DFT results

## Ba2PtSn3 (space group Pmm2, No. 25)
DFT (r2SCAN) results
electrons per atom (filled shells, Sn 5p): 3.2
band centre from the Fermi level (filled shells, Sn 5p): -2.32 eV